{"compound": "Ti(OiPr)4 adsorbed on Mo(110), with half a layer of O in threefold hollows (2×1)", "system": "coverage 0.55 per nm², intact", "method": "vdW-DF2", "remark": "at best metastable, as a reacted form is lower in r2SCAN+rVV10", "shortest interfacial Ti-O bond, adsorbate Ti to substrate O [angstrom]": 2.17}
{"compound": "bare monoclinic HfO2(001)", "system": "C atom (bonded to 3 H and C; one of 2 alike) of intact adsorbed acetylacetone (enol), coverage 0.95 per nm²", "method": "PBEsol ΔSCF on r²SCAN+rVV10 geometries", "remark": "its lab check passed, but had no case like this; the surface is metastable, as it has a lower form; at best metastable, as a reacted form is lower; a bond of the surface opens", "C 1s binding energy (referenced to the vacuum level of the adsorbate-free surface, calibrated to one measured line) [eV]": 290.10}
{"compound": "In-Ga-Zn oxide (amorphous, 2:3:1 metal atomic ratio)", "system": "Ga atom (bonded to 4 O; 3.98 Å from the defect) at interstitial H (charge -1; as H on metal; nearest metals Ga at 1.8 Å, In at 2.0 Å, Ga at 2.8 Å, Ga at 3.0 Å and Ga at 3.2 Å)", "method": "r2SCAN", "remark": "not checked against measurements; a learned potential made the glass; usually not the lowest form at this charge; without the cell's charged background, about 0.2 eV higher per unit of positive charge; with the core hole its sign may differ", "initial-state ΔBE(Ga 1s) vs. the Ga mean in the defect-free film [eV]": 0.14, "initial-state Ga 1s core-level binding energy shift relative to the same atom in the defect-free structure [eV]": -0.35}
{"compound": "low-density amorphous InGaZnO4 (5.53 g/cm³)", "system": "O atom (neighbours Ga at 1.82 Å (which has 4 O), Ga at 1.84 Å (4 O), Zn at 1.97 Å (3 O); 2.66 Å from the defect) at an O vacancy (charge 0; the missing O was bonded to 2 Ga and 2 Zn; nearest metals Ga at 1.2 Å, Zn at 1.8 Å, Zn at 1.9 Å, Ga at 2.6 Å and Ga at 2.9 Å)", "method": "r2SCAN", "remark": "not checked against measurements; a learned potential made the glass; with the core hole its sign may differ", "initial-state ΔBE(O 1s) vs. the O mean in the defect-free film [eV]": 0.62, "initial-state O 1s core-level binding energy shift relative to the same atom in the defect-free structure [eV]": 0.41}
{"compound": "AlN(10-10) passivated with one NH2 group on every outermost Al and one H atom on every outermost N", "system": "band of the antisymmetric N-H stretch of weakly hydrogen-bonded NH2 bonded to Al and Mo (one mode per cell) at the reacting site after the step N-H* + MoO2Cl2 → N-MoO2Cl* + HCl, lateral cell size 0.9 nm²", "method": "rev-vdW-DF2", "remark": "not checked against measurements; the product may have lower forms", "IR intensity per cell with the field normal to the surface [km/mol]": 1.0}
{"compound": "rutile-structured TiO2", "system": "strained (111) film, lattice-matched in plane to RuO2, space group No. 8, Cm", "method": "PBEsol", "remark": "not checked against measurements; its symmetry isn't settled", "strain-induced energy change ΔE from the zero-stress state [meV per formula unit]": 28.8, "⟨σ_∥⟩ (tension positive) [GPa]": -4.8, "in-plane strain imposed via the basal lattice parameter (positive = tensile) [%]": -2.77, "in-plane film strain due to the mismatch in c (positive if tensile) [%]": 5.25}
{"compound": "amorphous oxide of In and Zn in the atomic ratio 1:3", "system": "O atom (neighbours Zn at 1.96 Å (which has 4 O), Zn at 2.01 Å (4 O), Zn at 2.12 Å (5 O), In at 2.21 Å (6 O); H at 2.19 Å; 2.19 Å from the defect) at interstitial H (charge 0; as H on metal; nearest metals Zn at 1.9 Å, Zn at 2.2 Å, Zn at 2.7 Å, Zn at 2.7 Å and Zn at 2.9 Å)", "method": "HSE06 on r²SCAN geometries", "remark": "a learned potential made the glass; this form is never the stable one in HSE06", "oxygen-17 isotropic hyperfine coupling (HFC) [MHz]": -62.0, "¹⁷O hyperfine tensor eigenvalue closest to zero [MHz]": -36.0, "¹⁷O hyperfine tensor eigenvalue of second-largest magnitude [MHz]": -36.0, "largest-magnitude ¹⁷O A-tensor principal component [MHz]": -112}
{"compound": "w-Al0.67Sc0.33N:Ga with Ga at 8.33% of cation sites", "system": "+3% biaxially strained (0001) film, disorder represented by a single Al28Sc16Ga4N48 SQS, concerted polarization flip through the flat-layered hexagonal structure", "method": "PBEsol", "remark": "not checked against measurements", "barrier height for polarization switching [meV per formula unit]": 53.3, "energy of the switched state referenced to the as-built state, dopants staying on the same sites [meV per formula unit]": 3.0}
{"compound": "gas-phase dissociative ionization e⁻ + Co(NMe2) → Co + NMe2⁺ + 2 e⁻", "method": "B2GP-PLYP-D3(BJ)//ωB97X-D3(BJ)", "remark": "not checked against measurements; a ground state's spin is unsure; the ion is taken intact, though it has a lower isomer", "0 K thermochemical limit for the reaction [eV]": 10.65}
{"compound": "InGaZnO4 (R3m) with Ge on 11.1% of the In sites (1.4×10²¹ cm⁻³)", "system": "crystal with Ga and Zn in separate layers, periodic array of neutral dopants, at the undoped r2SCAN lattice, no spin-orbit coupling", "method": "HSE06 on r²SCAN geometries", "remark": "this method missed its lab check", "band-filling shift of the absorption edge for as many electrons in the rigid bands of the dopant-free host [eV]": 1.341, "m*_opt (undoped host, rigid bands, same electron concentration) [m_0]": 0.455, "rigid-band unscreened plasma energy of the pristine host at equal electron density [eV]": 2.03}
{"compound": "perovskite-phase LaInO3", "system": "fully relaxed, space group Pnma", "method": "PBEsol", "remark": "not checked against measurements", "min. optical phonon freq. at Γ (20 atoms/cell, no NAC) [cm-1]": 67, "ω_max(Γ) (optical modes, 20-atom cell, no LO-TO splitting) [cm-1]": 590}
{"compound": "surface reaction SiCl2N(CH3)2* → N(CH3)2* + SiCl2* on the Si termination of TiSi(210) indexed with b < c < a", "method": "rev-vdW-DF2", "remark": "this method missed its lab check", "activation barrier relative to the adsorbed reactant [eV]": 0.72}
{"compound": "NH3 adsorbed on bare Au(111)", "system": "coverage 0.86 per nm², intact", "method": "rev-vdW-DF2", "remark": "the real surface's reconstruction is left out", "shortest interfacial N-Au bond, adsorbate N to substrate Au [angstrom]": 2.35}
{"compound": "(-111)-oriented β-ZrF4 surface", "system": "reaction Zr(CO)2* + 4 F* → Zr vacancy + ZrF4(CO)2(g) at a top Zr atom (originally bonded to 6 F), lateral cell area of 1.80 nm²", "method": "rev-vdW-DF2//r²SCAN+rVV10", "remark": "not checked against measurements; a state may be metastable", "desorption energy (E_des) of the etch product [eV]": 1.72}
{"compound": "amorphous Al2O3 with 7.2 OH/nm²", "system": "reaction O-H* + Mo(NtBu)2(NMe2)2 → O-Mo(NtBu)2(NMe2)* + HNMe2 (Mo(NtBu)2(NMe2)2 = bis(tert-butylimido)bis(dimethylamido)molybdenum) at a full inhibitor layer of acetylacetone (enol) (bound by Hacac + OH* → C5H7O2* + H2O; 3.6 per nm²), less one molecule per cell,, lateral cell area: 1.11 nm²", "method": "r²SCAN+rVV10", "remark": "one patch of a glass that a learned potential made; the slab has a lower form", "H–N distance of the forming or breaking bond in the activated complex [angstrom]": 1.20, "Mo–O distance of the forming or breaking bond in the activated complex [angstrom]": 2.31, "O–H distance of the forming or breaking bond in the activated complex [angstrom]": 1.30, "Mo–N distance of the forming or breaking bond in the activated complex [angstrom]": 2.15}
{"compound": "single K interstitial in a-C:H with 36% H content", "system": "+1 charge state, average over supercells", "method": "r2SCAN", "remark": "the glass is a bond-switching model", "Bader charge of potassium (K) at the beginning of the diffusion hop [e]": 0.88, "N↑ − N↓ in the initial state of migration [μB]": 0, "nearest-neighbour distance of K in the initial state of migration [angstrom]": 2.65, "glass strain energy at the initial minimum of the migration path [eV]": -0.24}
{"compound": "aqueous conversion of [Ce(C4H4O6)(H2O)6]²⁺ (square antiprismatic, singlet, ligand bound by 1 alcohol O and 1 carboxyl O, protonated at alcohol O and carboxyl O) to [Ce(C4H4O6)(H2O)7]²⁺ (tricapped trigonal prismatic, singlet, ligand bound by 1 alcohol O and 1 carboxyl O, protonated at alcohol O and carboxyl O)", "system": "balanced by liquid water; ligand, in any protonation state: L-tartrate", "method": "LC-ωPBE-D3(BJ)/SMD//B3LYP-D4 with no outer waters", "remark": "not checked against measurements", "standard Gibbs energy change at 25 °C [kJ/mol]": 17.0}
{"compound": "adsorbed sulfur atom on freestanding single-layer MoS2 (2H phase) under a biaxial tensile strain of 2%", "method": "rev-vdW-DF2", "thermodynamically stable charge state with the Fermi level at mid-gap [e]": 0.00}
{"compound": "isolated neutral Cu–Ag atom pair", "system": "lowest-lying state found, measured from the free-atom dissociation limit", "method": "scalar-relativistic ωB97M-V", "remark": "not checked against measurements", "interaction energy ΔE_int at 0.3 Å [eV]": 8565.7, "interaction energy ΔE_int at 0.35 Å [eV]": 5752.3, "interaction energy ΔE_int at 0.4 Å [eV]": 3994.8, "interaction energy ΔE_int at 0.45 Å [eV]": 2878.5, "interaction energy ΔE_int at 0.5 Å [eV]": 2083.7, "interaction energy ΔE_int at 0.6 Å [eV]": 1087.2}
{"compound": "(2 1 0) HfSi surface", "space_group": "Pnma, orthorhombic", "system": "outer planes as cut: Si2/Si2/Hf2/Hf2 at depths of 0.0/1.7/1.9/2.4 Å, axes: 6.9 × 3.8 × 5.2 Å", "method": "RPBE//rev-vdW-DF2", "remark": "not checked against measurements", "E_vac − E_F [eV]": 4.86}
{"compound": "isolated slab with 3 metal-atom layers built from bulk P21/c Hf0.5Zr0.5O2 in the (-111) orientation", "system": "plane-by-plane Hf/Zr ordering, uncovered surfaces", "method": "r²SCAN+rVV10", "remark": "not checked against measurements", "⟨d_M–O⟩ for surface μ_2-O [angstrom]": 1.98, "average q_Bader of surface O bound to 2 cations [e]": -1.21, "⟨d_M–O⟩ for surface μ_3-O [angstrom]": 2.14, "average q_Bader of surface O bound to 3 cations [e]": -1.33, "⟨d_M–O⟩ for surface μ_4-O [angstrom]": 2.19, "average q_Bader of surface O bound to 4 cations [e]": -1.36}
{"compound": "low-cristobalite SiO2(101) with 4.9 F per nm²", "system": "ligand transfer F* + AlCl(CH3)2 → CH3* + AlFCl(CH3), which hands CH3 to a top Si atom (originally bonded to 3 O and 1 F), lateral cell area of 1.63 nm²", "method": "ωB97M-V//r²SCAN+rVV10 with a CCSD(T) cluster correction", "remark": "r2SCAN+rVV10 missed its lab check on barriers; a higher saddle may lie on the way", "activation barrier relative to the adsorbed state [eV]": 0.98, "TS energy relative to separated reactants [eV]": 0.42, "reverse activation barrier relative to an intermediate [eV]": 1.71, "overall energy barrier, desorption included (largest energy rise from any state to any later state) [eV]": 0.98}
{"compound": "bare TiN(100)", "system": "tetrakis(dimethylamido)molybdenum adsorbed, 1.16 nm² cell", "method": "r²SCAN+rVV10", "remark": "not checked against measurements; crowded by its periodic images", "adsorption energy for molecular (undissociated) adsorption, negative if favorable [eV]": -3.27}
{"compound": "amorphous Ga-Zn oxide (Ga:Zn = 5:1)", "system": "Ga atom (bonded to 4 O at 1.80 to 1.89 Å), defect-free, quenched sample 1", "method": "LAK on r²SCAN geometries", "remark": "such values missed their lab check; a learned potential made the glass", "nuclear quadrupole coupling constant C_Q of ⁷¹Ga [MHz]": 9.3}
{"compound": "P21/c monoclinic phase of Hf0.5Zr0.5O2 with Sc dopants at 6.25% of cation sites and charge-neutralizing O vacancies at 1.56% of sites", "system": "film constrained in plane to the (001) net of the polar phase, biaxially strained by 0%, own lowest-energy orientation, alloy modeled by one Hf15Zr15Sc2O63 SQS", "method": "r²SCAN+rVV10", "mean q_B(Sc) [e]": 2.11, "mean q_B(Hf) [e]": 2.72, "mean q_B(Zr) [e]": 2.68, "mean q_B(O) [e]": -1.35}
{"compound": "gas-phase ion-pair formation e⁻ + Sc(vinyl)Cl2 → ScCl2⁺ + C2H3⁻ + e⁻", "method": "ωB97M-V//ωB97X-D3(BJ)", "remark": "not checked against measurements", "0 K thermochemical limit for the reaction [eV]": 9.98}
{"compound": "H2O2 adsorbed on bare Co(0001)", "system": "coverage 1.19 per nm², intact", "method": "r²SCAN+rVV10", "remark": "at best metastable, as a reacted form is lower in r2SCAN+rVV10", "shortest interfacial O-Co bond, adsorbate O to substrate Co [angstrom]": 2.11, "largest change in d(O–O) from the free to the adsorbed molecule [angstrom]": 0.018, "largest change in O-H bond length on adsorption [angstrom]": 0.018}
{"compound": "In-Ga-Zn oxide (amorphous, 1:1:4 metal atomic ratio)", "system": "Zn atom (bonded to 4 O; 3.87 Å from the defect) at interstitial H (charge -1; as a hydroxyl; nearest metals Zn at 2.2 Å, Zn at 2.7 Å, In at 2.7 Å, Zn at 2.7 Å and Zn at 2.8 Å)", "method": "LAK on r²SCAN geometries", "remark": "such values missed their lab check; a learned potential made the glass; it may ionize in a larger cell; metals trap two of the electrons, and in HSE06 such forms are almost never as stable as charge +1", "nuclear quadrupole coupling constant C_Q of ⁶⁷Zn [MHz]": 22.0}
{"compound": "a regular In-O bond near the interface of amorphous HfO2 on amorphous In3GaZn2O8", "system": "2.3 Å into the amorphous In3GaZn2O8 from interface 1, total charge 0, reaction: among the atoms of In-O + HF, a step that breaks O-H and forms O-H", "method": "HISS + transition-state theory with a kT/h prefactor", "remark": "one path at one site in one model; a more direct path may be much lower; not checked against measurements", "log10(k_forward [s⁻¹]), ZPE included, at 125 °C": -6.7, "log10(k_forward [s⁻¹]), ZPE included, at 400 °C": 1.5, "common logarithm of the zero-point-corrected back-reaction rate in s⁻¹ at 125 °C": -0.6, "common logarithm of the zero-point-corrected back-reaction rate in s⁻¹ at 400 °C": 5.1}
{"compound": "bixbyite In2O3", "space_group": "Ia-3, cubic", "system": "N at an interstitial site, charge +1, spin 1, about C1 symmetry, nucleus: In with 5 O at 2.08 to 2.20 Å and 1 N at 2.25 Å, 2.25 Å from the atom with the most spin", "method": "DD-PBE0 on HSE06 geometries", "remark": "the isotropic part lacks core polarization", "isotropic hyperfine coupling constant a_iso for ¹¹⁵In [MHz]": 19.5, "¹¹⁵In anisotropic HF coupling A_aniso (A∥ = A_iso + 2A_aniso) [MHz]": 10.8}
{"compound": "In-Ga-Zn oxide (amorphous, 3:1:1 metal atomic ratio)", "system": "O atom (neighbours In at 2.09 Å (which has 5 O), In at 2.12 Å (5 O), In at 2.12 Å (5 O); 2.35 Å from the defect) at an O vacancy (charge 0; the missing O was bonded to 3 In and 1 Ga; nearest metals In at 1.7 Å, Ga at 1.7 Å, In at 2.6 Å, In at 2.8 Å and In at 3.5 Å), smeared by 1 eV, energy axis anchored to the peak position measured for ZnO", "method": "r²SCAN with half a core hole", "remark": "not checked against measurements; a learned potential made the glass", "absolute height of the 1st of 4 peaks in the oxygen K-edge absorption spectrum [Mb]": 1.18, "absolute height of the 2nd of 4 peaks in the oxygen K-edge absorption spectrum [Mb]": 0.68, "absolute height of the 3rd of 4 oxygen K-edge absorption peaks [Mb]": 0.65, "maximum cross-section of the 4th of 4 peaks in the O K-edge absorption spectrum [Mb]": 0.64}
{"compound": "gaseous ZrO(OH)2⁻", "system": "doublet, anion of: dihydroxooxozirconium", "method": "ωB97X-D3(BJ)", "minimum Zr–O distance between central atom and ligand [angstrom]": 1.782, "largest Zr–O separation between centre and ligand [angstrom]": 2.029, "smallest angle subtended at zirconium by two bonded oxygen atoms [degrees]": 111, "θ_max(O–Zr–O) [degrees]": 113}